Simulation summary

We ran DFT (PBEsol) on Co3SiAl2 (P4/mmm) (remark: without LO-TO splitting) and found that its highest zone-center phonon frequency is 397 cm⁻¹.
We ran HSE06 hybrid DFT on trigonal titanium carbide (Ti3C2) (P-3m1, trigonal) and found that its lowest optical phonon at the zone centre (negative if imaginary) is 170.4 cm⁻¹.
When W2MoC2Si (Cm) is calculated with DFT (PBEsol), the volume is 11.8 Å³ per atom.
When tetragonal BaAgAu2Ga intermetallic (I-4m2, tetragonal) is calculated with AM05, the volume is 23.1 Å³ per atom.
We ran PET-OMAD-S (machine-learned potential) on rhombohedral ordered GeS0.2Se0.6Te0.2 (R3m, rhombohedral) ((0001) plane strained biaxially by +1%) and found that its lowest optical phonon at the zone centre (negative if imaginary) is 40.07 cm⁻¹.
We ran SevenNet-l3i5 (machine-learned potential) on rhombohedral ordered K0.5Na0.5NbO3 (R3m, rhombohedral) and found that its volume is 13.4 Å³ per atom.
We ran SOGGA on monoclinic ordered Mg0.5Cd0.25Hg0.25Te (Pm, monoclinic) and found that its volume is 32.9 Å³ per atom.
When tetragonal mercury tin selenide (HgSn4Se5) (I4/m, tetragonal) is calculated with r2SCAN meta-GGA (remark: doubtful: it includes the strain energy of another functional's geometry), the formation energy is -0.34 eV per atom.
We ran r2SCAN meta-GGA on monoclinic iron gold carbide (Fe2AuC) (C2/m, monoclinic) and found that its density of states within about 0.4 eV of the Fermi level is 0.568 states/eV per atom, its spin polarisation near the Fermi level is -61.24 % and its largest spin moment on one atom is 1.913 μB.
When tetragonal AuK5O2Se (P4/mmm, tetragonal) is calculated with HSE06 hybrid DFT, the formation energy is -1.09 eV per atom.
When BaScSe2 (R-3m) is calculated with DFT (PBEsol), the volume is 25.7 Å³ per atom.
We ran r2SCAN meta-GGA on rhombohedral SrAg2Au intermetallic (R3m, rhombohedral) and found that its volume is 24.6 Å³ per atom.
We ran r2SCAN meta-GGA on MoW3O6 (R3) and found that its highest zone-centre vibration of the computed cell is 726.9 cm⁻¹ and its energy of mixing from Mo2O3 and W2O3 in the R-3c structure is -7.251 meV/atom.
We ran DFT (PBEsol) on tetragonal manganese zinc cobalt selenide (MnZn2CoSe4) (P-42m, tetragonal) (remark: doubtful) and found that its energy of mixing from MnCo3Se4 and MnZn3Se4 in the P-43m structure is 57.42 meV/atom, its Poisson's ratio (Hill average) is 0.243, its longitudinal speed of sound in a polycrystal is 3.209 km/s, its transverse speed of sound in a polycrystal is 1.870 km/s and its elastic Debye temperature is 223.1 K.
When tetragonal ordered Hf0.75Zr0.25O2 (P-4m2, tetragonal) ((100) plane strained biaxially by -2.25%, remaining dimensions unchanged) is calculated with PET-MAD-S 1.6+D3(BJ) (machine-learned potential), the energy relative to the unstrained cell is 15.57 meV/atom and the mean in-plane stress, positive in tension is -10.71 GPa.
We ran DFT-LDA on HfTiC2 (P4/mmm) and found that its volume is 10.9 Å³ per atom.
When rhombohedral Ga4HgP4Te (R3m, rhombohedral) is calculated with HSE06 hybrid DFT, the calculated band gap is 0.38 eV.
When cubic ZrNiCuZn intermetallic (F-43m, cubic) (lattice parameters set to TiNiCuZn values) is calculated with r2SCAN meta-GGA, the density of states within about 0.2 eV of the Fermi level is 0.703 states/eV per atom, the mean Fermi velocity is 3.577 10⁵ m/s, the largest spin moment on one atom is 0.000 μB, the Drude plasma energy (mean over directions) is 4.496 eV and the resistivity times mean free path, ρλ (mean over directions) is 9.757 10⁻¹⁶ Ω m².
When LaCu2Si (R-3m) is calculated with rSCAN, the calculated band gap is 0.00 eV.
When cubic molybdenum manganese silicide (MoMn2Si) (Fm-3m, cubic) is calculated with DFT-LDA, the bulk modulus is 301 GPa.
When cubic HfRuCoZn intermetallic (F-43m, cubic) is calculated with r2SCAN meta-GGA, the volume is 14.2 Å³ per atom.
We ran r2SCAN meta-GGA on tetragonal Ga2ZnGeN4 (I-42m, tetragonal) (remark: without LO-TO splitting) and found that its highest zone-center phonon frequency is 734 cm⁻¹.
When MgHfPtZn (F-43m) is calculated with HSE06 hybrid DFT, the density of states within about 0.2 eV of the Fermi level is 0.362 states/eV per atom, the mean Fermi velocity is 5.093 10⁵ m/s, the shear modulus (Hill average) is 51.64 GPa, the Young's modulus (Hill average) is 136.8 GPa, the elastic constant C11 is 165.2 GPa and the elastic constant C12 is 112.0 GPa.
We ran r2SCAN+SOC on MgCdGe4 (P2/m) and found that its volume is 21.7 Å³ per atom.
When monoclinic ordered BaZn0.5Cd1.5O3 (C2, monoclinic) is calculated with r2SCAN meta-GGA, the mean electron effective mass is 0.28 electron masses.
We ran PET-OMat-S (machine-learned potential) on tetragonal ordered In0.8Ga0.2P0.8As0.2 (I-4m2, tetragonal) and found that its shear modulus (Hill average) is 32.43 GPa, its Young's modulus (Hill average) is 82.11 GPa, its elastic constant C11 is 107.8 GPa, its elastic constant C12 is 22.71 GPa, its elastic constant C13 is 44.26 GPa and its elastic constant C33 is 88.29 GPa.
We ran HSE06 hybrid DFT on tetragonal Ir3PtCu4 intermetallic (P4/mmm, tetragonal) and found that its calculated band gap is 0.00 eV.
When tetragonal Zr4CN3 (I4/mmm, tetragonal) is calculated with DFT (PBEsol) (remark: without LO-TO splitting), the highest zone-center phonon frequency is 575 cm⁻¹.
When Na2TaNbO6 (Imm2) is calculated with r2SCAN meta-GGA (remark: without LO-TO splitting), the highest zone-center phonon frequency is 967 cm⁻¹.
We ran HSE06 hybrid DFT on hexagonal hafnium titanium phosphide (HfTiP) (P-62m, hexagonal) and found that its density of states within about 0.2 eV of the Fermi level is 0.510 states/eV per atom.
When monoclinic Pb3Sr2BaSe4S2 (C2, monoclinic) is calculated with DFT (PBEsol), the volume is 29.1 Å³ per atom.
When zinc blende InP ((110) plane strained biaxially by +1%) is calculated with HSE06 hybrid DFT, the density is 4.649 g/cm³, the mean distance to the nearest neighbour is 2.562 Å, the shortest distance from P to its first shell of neighbours is 2.562 Å, the longest distance from P to its first shell of neighbours is 2.572 Å and the strain normal to the (110) plane is -0.648 %. In the lab, unstrained InP (cubic, F-43m) shows a density of 4.79 g/cm³.